When tetragonal Nb5Si3 in #140 (at 4 GPa) is calculated with r²SCAN+D3(BJ)-ATM, the density of states within about 0.4 eV of the Fermi energy is 0.384 states/eV per atom.
We ran HSE06 hybrid DFT on monoclinic Ta4MoRuC2N4 in #8 ((001)-plane biaxial strain: +0.5%) and found that its density of states within about 0.4 eV of the Fermi energy is 0.261 states/eV per atom.
We ran DFT (PBEsol) on tetragonal Gd3ZrO in #115 and found that its density of states within about 0.4 eV of the Fermi energy is 1.065 states/eV per atom, its polycrystalline shear modulus in the Voigt-Reuss-Hill approximation is 40.68 GPa, its modulus of elasticity (Hill average) is 104.1 GPa, its elastic stiffness c11 is 116.5 GPa, its elastic stiffness c12 is 58.52 GPa and its elastic stiffness c13 is 60.68 GPa.
We ran r²SCAN+rVV10 on Zr4Cu3Ni5Sn4 in P-43m (on the lattice of Zr4Ni5Ag3Sn4) and found that its density of states within about 0.4 eV of the Fermi energy is 0.352 states/eV per atom.
When monoclinic Sc8B2N2Se3S in #12 is calculated with DFT (PBEsol), the density of states within about 0.4 eV of the Fermi energy is 0.247 states/eV per atom.
When rhombohedral GeSi4C2 in #160 (+1.5% biaxial strain parallel to (0001), zero out-of-plane strain) is calculated with GFN1-xTB (tight binding), the density of states within about 0.4 eV of the Fermi energy is 0.158 states/eV per atom.
We ran WC on WCr2PtP in P4/mmm and found that its density of states within about 0.4 eV of the Fermi energy is 1.149 states/eV per atom and its maximum local spin moment is 2.374 Bohr magnetons.
We ran r²SCAN-L on orthorhombic Ba4NiAgO8 in #65 and found that its density of states within about 0.4 eV of the Fermi energy is 0.763 states/eV per atom, its spin polarization around the Fermi energy is -21.31 % and its maximum local spin moment is 0.221 Bohr magnetons.
We ran DFT (PBEsol) on hexagonal Ti3Co13 in #187 (at 4 GPa) and found that its density of states within about 0.4 eV of the Fermi energy is 1.149 states/eV per atom, its spin polarization around the Fermi energy is -34.87 % and its maximum local spin moment is 1.524 Bohr magnetons.
When cubic Hf4GaO8 in #216 is calculated with MS1, the density of states within about 0.4 eV of the Fermi energy is 0.229 states/eV per atom.
We ran r2SCAN meta-GGA on monoclinic Sr2Mg2ZnAu3In4 in #8 and found that its density of states within about 0.4 eV of the Fermi energy is 0.350 states/eV per atom.
We ran DFT (PBEsol) on monoclinic Cu4Ag2Al9 in #12 and found that its density of states within about 0.4 eV of the Fermi energy is 0.325 states/eV per atom.
When monoclinic Co2Ni2CuRu2 in #6 is calculated with r²SCAN+rVV10, the density of states within about 0.4 eV of the Fermi energy is 1.056 states/eV per atom, the spin polarization around the Fermi energy is -27.59 % and the maximum local spin moment is 2.027 Bohr magnetons.
We ran r²SCAN+rVV10 on trigonal VPt2SSe5 in #156 (magnetic ordering: ferromagnetic) and found that its density of states within about 0.4 eV of the Fermi energy is 0.394 states/eV per atom, its spin polarization around the Fermi energy is 63.09 % and its maximum local spin moment is 1.696 Bohr magnetons.
When tetragonal Rh4AuMg3 in #141 (at 10 GPa) is calculated with mBEEF, the density of states within about 0.4 eV of the Fermi energy is 0.736 states/eV per atom.
We ran DFT (PBEsol) on tetragonal Hf8NiGe3 in #89 (sheared by +3% between the [100] and [001] axes) and found that its density of states within about 0.4 eV of the Fermi energy is 0.799 states/eV per atom, its E_strained − E_unstrained is 4.072 meV per atom and its stress in shear is 2.416 GPa.
We ran DFT (PBEsol) on BaLuP2O8 in P-3m1 (+2% biaxial strain in the (0001) plane, other dimensions held) and found that its density of states within about 0.4 eV of the Fermi energy is 0.799 states/eV per atom, its E_strained − E_unstrained is 6.867 meV per atom and its average in-plane stress (tensile positive) is 3.349 GPa.
When cubic Fe2Al3Sn in #227 is calculated with DFT (PBEsol), the density of states within about 0.4 eV of the Fermi energy is 0.714 states/eV per atom, the polycrystalline shear modulus in the Voigt-Reuss-Hill approximation is 45.91 GPa, the modulus of elasticity (Hill average) is 123.9 GPa, the elastic stiffness c11 is 241.4 GPa, the elastic stiffness c12 is 84.42 GPa and the elastic stiffness c44 is 31.57 GPa.
We ran r²SCAN-L on InAl2NAs2 in P3m1 and found that its density of states within about 0.4 eV of the Fermi energy is 0.104 states/eV per atom.
When tetragonal FeNi9Zn2 in #123 (at 7.5 GPa) is calculated with rSCAN, the density of states within about 0.4 eV of the Fermi energy is 0.747 states/eV per atom, the spin polarization around the Fermi energy is -48.53 % and the maximum local spin moment is 3.066 Bohr magnetons.
We ran DFT (PBEsol) on monoclinic HfMoZr4N6 in #6 and found that its density of states within about 0.4 eV of the Fermi energy is 0.335 states/eV per atom.
When VAg4 in C2/m is calculated with BLYP, the density of states within about 0.4 eV of the Fermi energy is 0.714 states/eV per atom and the maximum local spin moment is 2.322 Bohr magnetons.
We ran r²SCAN+rVV10 on orthorhombic Co6Sn5Al in #65 (ferromagnetic (001) sheets with alternating magnetization) and found that its density of states within about 0.4 eV of the Fermi energy is 0.386 states/eV per atom and its maximum local spin moment is 1.050 Bohr magnetons.
When tetragonal Sr3V2Se7 in #139 (at 3 GPa) is calculated with BEEF-vdW, the density of states within about 0.4 eV of the Fermi energy is 0.597 states/eV per atom, the spin polarization around the Fermi energy is 68.70 % and the maximum local spin moment is 1.204 Bohr magnetons.
When monoclinic NiCu6Al7 in #10 is calculated with vdW-DF (remark: doubtful), the density of states within about 0.4 eV of the Fermi energy is 0.238 states/eV per atom.
We ran BEEF-vdW on orthorhombic Cu2PbSeTe2 in #36 and found that its density of states within about 0.4 eV of the Fermi energy is 0.663 states/eV per atom.
When Cu2Ge in Pnma is calculated with r²SCAN+rVV10, the density of states within about 0.4 eV of the Fermi energy is 0.293 states/eV per atom.
When WPtGe in Pnma is calculated with DFT-LDA, the density of states within about 0.4 eV of the Fermi energy is 0.644 states/eV per atom.
When tetragonal Sc6AlGaO in #129 is calculated with DFT-LDA, the density of states within about 0.4 eV of the Fermi energy is 0.988 states/eV per atom.
We ran DFT-LDA on tetragonal Pb2CdSnTe4 in #99 (P4mm-ordered, unlike-pair fraction 29%) (remark: doubtful) and found that its density of states within about 0.4 eV of the Fermi energy is 0.225 states/eV per atom.
When cubic Rb2MnFeC6N6 in #225 (+1% [111] uniaxial strain) is calculated with r²SCAN-L, the density of states within about 0.4 eV of the Fermi energy is 0.257 states/eV per atom, the spin polarization around the Fermi energy is -99.06 % and the maximum local spin moment is 0.936 Bohr magnetons.
When ThSi2-type YSi2 in #141 is calculated with DFT-LDA, the density of states within about 0.4 eV of the Fermi energy is 0.428 states/eV per atom.